With DFT (PBEsol), we obtain for monoclinic Nb2TaV2Al (C2/m) (+4.5% shear strain between [001] and [010]) a D(E) averaged from about 0.2 eV below to about 0.2 eV above EF of 0.942 states/eV per atom, a ΔE vs. the undeformed cell of 7.306 meV atom⁻¹ and a shear stress σs of 3.291 GPa.
With DFT-LDA, we obtain for Ti3Ag3Ir2 (R-3m) a D(E) averaged from about 0.2 eV below to about 0.2 eV above EF of 1.013 states/eV per atom.
With DFT (r2SCAN), we obtain for CdMgSe2 (P3m1) a ρ of 4.439 g/cc, an average nearest-neighbor distance ⟨dNN⟩ of 2.599 Å, a lattice parameter a of 4.279 Å, a c lattice constant of 27.80 Å and an average Mg-site bond length (4 nearest neighbors) of 2.586 Å.
Calculations on tetragonal Cd2B2SiO7 (P-421m) with HSE06+BSE yield a n(589 nm) with excitonic effects of 1.910.